Calculated properties

We ran PET-OMat-S (machine-learned potential) on Ag2Li2TiS4 (I-42m) and found that its volume is 21 Å³ per atom.